{"compound": "bare Ir(111)", "system": "surface Ir atom (bonded to 9 Ir, and to N of the adsorbate; level with the adsorbate-free surface's top heavy atom) beside intact adsorbed pyrrole, coverage 0.98 per nm²", "method": "r2SCAN ΔSCF on r2SCAN+rVV10 geometries", "remark": "its lab check passed, but had no case like this", "BE(Ir 4f7/2) relative to the Fermi edge with single-line experimental calibration [eV]": 60.66, "Ir 4f7/2 BE shift from the substrate signal [eV]": -0.15, "Ir 4f7/2 XPS shift due to initial-state effects, measured from the substrate's own peak [eV]": -0.25, "final-state contribution to the Ir 4f7/2 core-level shift relative to the substrate peak [eV]": 0.10}